DFT results

Q: What does PBEsol ΔSCF on r²SCAN+rVV10 geometries give for a surface Hf atom (bonded to 6 O, and to N of the adsorbate; 3.1 Å below the adsorbate-free surface's top heavy atom; one of 2 alike) beside intact adsorbed NH on amorphous HfO2 with 6.7 OH per nm² (coverage 0.84 per nm²) (remark: its lab check passed, but had no case like this; one small patch, and a learned potential made the glass; its calibration, in a metal, may not carry over; a bond of the surface opens; less sure for a transition metal in a compound)?
A: The Hf 4f7/2 BE (vs. E_vac of the adsorbate-free surface, one-point calibration to experiment) is 20.22 eV.